DFT results

formula  symmetry  case  functional  remark  result
hexagonal GaMnTiC  P-6m2, no. 187  neutral Ti vacancy, periodic cell with 32 atoms  HSE12  -  DOS near E_F (about ±0.4 eV) 0.309 states/eV per atom; electron spin polarization in an energy window around E_F 17.62 %; net magnetic moment of the simulation cell (spin only) 22.48 Bohr magnetons; highest spin moment of any atom 3.271 Bohr magnetons
orthorhombic FeTaSi  Pnma, no. 62  Ti at the Ta position, on 1 of 8 sublattice sites  PBEsol  -  DOS near E_F (about ±0.4 eV) 0.731 states/eV per atom
monoclinic CdAl11Ni4Pt6Co2  Cm, no. 8  -  HSE06  not the ground state  DOS near E_F (about ±0.4 eV) 0.224 states/eV per atom; electron spin polarization in an energy window around E_F 3.86 %; highest spin moment of any atom 1.758 Bohr magnetons
monoclinic Ga4Pd4Y3  C2/m, no. 12  -  r2SCAN  -  DOS near E_F (about ±0.4 eV) 0.517 states/eV per atom
Ti2TaNbC4  Pmmm  neutral Ti vacancy, 32-atom cell  HSE06  -  DOS near E_F (about ±0.4 eV) 0.187 states/eV per atom
monoclinic GeSi11C2  Cm, no. 8  B at the C position (site 1 of 2), on 1 of 6 sublattice sites  PBEsol  -  DOS near E_F (about ±0.4 eV) 0.098 states/eV per atom
monoclinic Al2Ga4Ca3  C2/m, no. 12  -  r2SCAN+SOC  -  DOS near E_F (about ±0.4 eV) 0.358 states/eV per atom
ZrNb2WN4  P3m1  Ta substituting for Nb (site 1 of 2), 1 in 8  HSE06  -  DOS near E_F (about ±0.4 eV) 0.248 states/eV per atom
RuCu2O5  C2/m  -  optPBE-vdW  -  DOS near E_F (about ±0.4 eV) 0.581 states/eV per atom
PtBi2Se  R-3m  Cl substituting for Se, 1 in 7  r2SCAN+SOC  -  DOS near E_F (about ±0.4 eV) 0.506 states/eV per atom
Hf5C3Sn2  P-1  neutral C vacancy (site 1 of 2), 30-atom cell  HSE06  -  DOS near E_F (about ±0.4 eV) 0.289 states/eV per atom
trigonal Pt2S2SeTe  P3m1, no. 156  Sb at the Te position (site 2 of 2), on 1 of 6 sublattice sites  MS1  -  DOS near E_F (about ±0.4 eV) 0.173 states/eV per atom